Q: What does r2SCAN meta-GGA give for a neutral oxygen-site vacancy in Ru4Cu3CaO12 (space group Im-3, No. 204)?
A: The total magnetic moment change ΔM upon vacancy formation is 0.01 μB.

Task: estimate the HSE06 hybrid DFT result for ZrP2O6F2 (space group P-3m1, No. 164).
Answer: calculated direct gap E_g^dir 6.01 eV and calculated E_g^SOC 6.01 eV

Task: estimate the r2SCAN meta-GGA result for VFeCoSi (space group F-43m).
Answer: mass density 7.27 g/cm^3, decomposition energy (negative if stable) 33 meV/atom, cohesive energy per atom 5.10 eV atom⁻¹ and DOS(E_F) 0.29 per eV per atom

Task: estimate the the study of a defect (r2SCAN+rVV10, against HSE06's band edges) result for an interstitial beryllium atom in In2Cu2Te3S (space group C2, No. 5).
Answer: mid-gap defect formation energy in the most favourable chemical-potential limit 3.08 eV and interstitial formation energy at mid-gap (elemental reference) 1.66 eV